Computed values

When an N vacancy near the SiO2/polar-Al0.25Ga0.75N interfaces (5.9 Å into Al0.25Ga0.75N from interface 2, N-polarity (000-1) face of Al0.25Ga0.75N touching SiO2, 2 bonds to Al and 2 to Ga) is calculated with r2SCAN (remark: one site in one model; one charge is only metastable; the same calculation in HSE06 missed its lab check), the 0/-1 CTL relative to the Al0.25Ga0.75N VBM is 2.92 eV.